Cu2FeScO4 in P-3m1 / r2SCAN+U / modulus of rigidity 49.6 GPa / Young's modulus of elasticity 134 GPa / Poisson's ratio 0.35 / mass density 5.01 g/cm^3 / inverse volume compressibility 145 GPa / AU 2.8